First-principles data

r²SCAN predicts that Ta$_{4}$Ru$_{5}$Sn in P4/mmm has a V$_{zz}$(Sn) of -6.75 ×10²¹ V/m² and an EFG asymmetry (Sn) of 0.00.
r²SCAN gives Nb$_{2}$MoSb in Ama2 (remark: metallic, and in good metals electrons carry most of the heat) a Pugh's ratio B/G of 1.94, a longitudinal acoustic velocity of 5.96 km s⁻¹, a transverse wave speed c$_{T}$ of 3.29 km s⁻¹, an average elastic wave velocity v$_{m}$ of 3.67 km s⁻¹, a θ$_{Debye}$ of 419 K and a κ$_{min}$ of 1.0 W/mK.
r2SCAN+rVV10 gives C$_{10}$H$_{12}$FNO$_{3}$ in P2$_{1}$ an electron band mass of 2.30 m₀.
r²SCAN gives LaIrIn$_{4}$Ga in P4/mmm a calculated band gap of 0.00 eV.
r²SCAN predicts that La$_{2}$AuGe$_{3}$ in Imm2 has an electron occupation of the 5d subshell per lanthanum atom of 2.1, an occupied La 5d band centre relative to E$_{F}$ of -2.31 eV, an electron occupation of the 4f subshell per lanthanum atom of 0.2, an occupied La 4f band centre relative to E$_{F}$ of -1.80 eV, an electron occupation of the 5d subshell per gold atom of 9.5 and an occupied Au 5d band centre relative to E$_{F}$ of -5.31 eV.
r²SCAN predicts that Cr$_{4}$MnAl in P4/mmm has an atomic volume of 13.6 A^3/atom.
r2SCAN+rVV10 predicts that AcPdSb in P6$_{3}$/mmc has a 400–700 nm absorption cross section per volume of a sphere in water in the small-particle limit of 14 μm²/μm³ and a 700–1350 nm absorption cross section per volume of a sphere in water in the small-particle limit of 2.0 μm²/μm³.
r²SCAN predicts that Ti$_{6}$VRu$_{5}$ in Immm has a free-carrier plasma frequency of 3.21 eV, a r.m.s. Fermi speed of 3.76 ×10⁵ m/s, a resistivity–mean free path product (ρλ) of 21.0 ×10⁻¹⁶ Ω m², an ω$_{p}$,min of 3.02 eV, a maximum plasma frequency of 3.49 eV and a ρλ product along the best axis of 17.5 ×10⁻¹⁶ Ω m².
r2SCAN+rVV10 predicts that C$_{17}$H$_{17}$O$_{5}$P in P2$_{1}$ has a hole effective mass along b of 2.5 m₀ and a hole effective mass at 11° from [101] of 11 m₀.
r²SCAN gives BaPt$_{4}$Al$_{6}$ in P-6m2 a ΔE$_{f}$ of -0.97 eV per atom.
r²SCAN predicts that K$_{3}$Hg$_{2}$Cl$_{2}$F$_{5}$ in I4/mmm has a valence-band hole effective mass within the ab plane of 1.8 m₀.
r²SCAN gives Sc$_{4}$Ir$_{3}$Pt in R-3m (remark: elastically unstable) a theoretical density of 11.7 g cm⁻³.